Computed values

We ran r²SCAN on kieserite-type MgSeO4·H2O (C2/c) (remark: without LO-TO splitting) and found that its top optical phonon is 3305 cm-1.
When monoclinic Al2O6SrTe (No. 15) is calculated with r²SCAN (remark: without LO-TO splitting), the top optical phonon is 860 cm-1.
When MgCu2-type HfMo2 is calculated with r²SCAN (remark: without LO-TO splitting), the top optical phonon is 331 cm-1.
We ran r²SCAN on orthorhombic AsRuSb (No. 31) (remark: without LO-TO splitting) and found that its top optical phonon is 280 cm-1.